First-principles data

wurtzite gallium nitride, B-for-Ga substitution paired with a Fe-for-Ga substitution, charge 0, C1 symmetry, local vibrational mode: the 7th highest of 7, in a phonon gap by r2SCAN -> mode kinetic energy fraction on the defect B 0.22, fraction of the mode's kinetic energy on one N atom 1.65 Å from the defect B atom 0.21, fraction of the mode's kinetic energy on one N atom 1.68 Å from the defect B atom 0.14, fraction of the mode's kinetic energy on one N atom 1.66 Å from the defect B atom 0.12, fraction of the mode's kinetic energy on one N atom 1.67 Å from the defect B atom 0.10, angle between the c axis and the displacement of the defect B atom 35 °